Calculated properties

## BeNaAgSiSe4 (space group I-4)
r2SCAN+D4 results
remark: doubtful: it includes the strain energy of another functional's geometry
formation energy: -0.71 eV per atom

## Ti6Mn3TlSn2 (space group Cmmm)
PBEsol results
formation energy: -0.23 eV per atom

## Cr3Si-type Mo3Al
LDA results
density of states within about 0.2 eV of the Fermi level: 0.411 states/eV per atom

## KSbTe2 (space group C2/c)
PBEsol results
bulk modulus: 12 GPa

## Pt2Au3 (space group R-3m), +1% biaxial strain in the (0001) plane
r2SCAN results
lattice constant a: 2.869 Å
lattice constant c: 35.04 Å
density: 19.57 g/cm³
mean distance to the nearest neighbour: 2.852 Å
shortest distance from Au to its first shell of neighbours: 2.849 Å
longest distance from Au to its first shell of neighbours: 2.908 Å

## TaMoGe2Si2 (space group Amm2)
HSE06 results
remark: doubtful: it includes the strain energy of another functional's geometry
formation energy: -0.30 eV per atom

## Sn2P2Te5 (space group P-3m1)
LDA results
remark: doubtful: the gap is so narrow that the bands may be crossed or inverted
theoretical smallest direct gap: 0.125 eV

## Sb4O4SeS (space group Pm)
HSE06+D3(BJ) results
formation energy: -0.83 eV per atom

## VGe2 (space group I4/mmm)
HSE06 results
volume: 14.3 Å³ per atom

## Hg2MnZnS2Se2 (space group P1), (001) in-plane biaxial strain of +1.5%
PBEsol results
highest zone-centre vibration of the computed cell: 281.2 cm⁻¹
largest spin moment on one atom: 4.088 μB
energy relative to the unstrained cell: 2.928 meV/atom
mean in-plane stress, positive in tension: 1.302 GPa

## Fr2RbBiH2F4 (space group I4/mmm)
r2SCAN results
hole mass (harmonic mean over directions): 0.836 m_e
highest zone-centre vibration of the computed cell: 1272 cm⁻¹

## ordered Ge0.5Si0.5C (space group P-6m2), [1-100] axis strained uniaxially by +0.5%
PET-OMAD-S+D3(BJ) (machine-learned potential) results
volume: 14.1 Å³ per atom

## ZrMnCoGe (space group F-43m)
B3LYP+SOC results
theoretical band gap: 1.41 eV

## BaPdIn (space group P-6m2)
r2SCAN results
formation energy: -0.61 eV per atom

## rock-salt BaO
HSE06 results
theoretical smallest direct gap: 3.355 eV
experiment: smallest direct gap = 3.98 eV (NaCl type, single crystal, 2 K, direct gap at X point)

## Ba3In2As3P (space group C2), at 4 GPa
PET-OMat-S (machine-learned potential) results
lowest optical phonon at the zone centre (negative if imaginary): 43.76 cm⁻¹

## Ba2IrBiO6 (space group P-1)
HSE06 results
remark: doubtful
theoretical band gap: 1.04 eV

## AlAsO4 (space group P3121), (0001) in-plane biaxial strain of +1.5%
PBEsol results
lowest optical phonon at the zone centre (negative if imaginary): 45.62 cm⁻¹

## LiBSe2 (space group I-42d), at 4.5 GPa
LDA results
theoretical band gap: 1.74 eV

## Cs2KRbCa4Sb4 (space group I4mm), [100] axis strained uniaxially by -1%
LDA results
volume: 38.4 Å³ per atom

## RuPSe (space group P21/c), at 9 GPa
PBEsol results
lowest optical phonon at the zone centre (negative if imaginary): 136.4 cm⁻¹

## Ra2AsI (space group R-3m), -3% [11-20] uniaxial strain, lateral dimensions fixed
PET-MAD-S 1.6 (machine-learned potential) results
energy relative to the unstrained cell: 4.980 meV/atom
uniaxial stress, positive in tension: -1.096 GPa

## Ag2CdSnSSe3 (space group Cm)
PBEsol results
shear modulus (Hill average): 14.03 GPa
Young's modulus (Hill average): 38.81 GPa
Poisson's ratio (Hill average): 0.383
longitudinal speed of sound in a polycrystal: 3.611 km/s
transverse speed of sound in a polycrystal: 1.575 km/s
elastic Debye temperature: 178.2 K

## Mg3Zr2 (space group R-3m), (0001) in-plane biaxial strain of +2%
LDA (VWN) results
density of states within about 0.2 eV of the Fermi level: 0.731 states/eV per atom

## PdPtAgGa (space group I4/mmm), +2% biaxial strain in the (001) plane
HISS results
volume: 15.5 Å³ per atom

## MgMoBr6 (space group R-3)
PBEsol+SOC results
magnetic moment: 0.25 μB per atom

## YAuGa (space group P63/mmc)
r2SCAN results
density of states within about 0.2 eV of the Fermi level: 0.416 states/eV per atom

## K3F2Br (space group Immm)
DSH results
theoretical band gap: 8.58 eV

## PdPt2Pb2 (space group R-3m)
r2SCAN results
volume: 21.2 Å³ per atom

## NiRh5 (space group P-6m2)
PBEsol results
remark: without LO-TO splitting
highest zone-center phonon: 269 cm⁻¹

## LuBS3 (space group C2/m), in the unit cell of LaBS3
r2SCAN+D3(BJ)-ATM+SOC results
theoretical smallest direct gap: 2.389 eV

## Pt3Au2 (space group P-3m1)
EAM (force field) results
shear modulus (Hill average): 34.59 GPa
Young's modulus (Hill average): 98.25 GPa
elastic constant C11: 299.1 GPa
elastic constant C12: 207.2 GPa
elastic constant C13: 171.9 GPa
elastic constant C33: 211.1 GPa